DFT results

| compound | symmetry | theory | remark | ΔH_mix relative to BaFI (P4/nmm) and SrFI (P4/nmm) [meV/atom] |
|---|---|---|---|---|
| tetragonal Ba1 F4 I4 Sr3 | I4mm | DFT (PBEsol) | doubtful: it includes the strain energy of another functional's geometry | 11.98 |